BaCuScS3 [Cmcm] by DFT (r2SCAN) => energy to release solid elemental sulfur 1.52 eV per S atom, first-step mass loss due to S release 4.7 %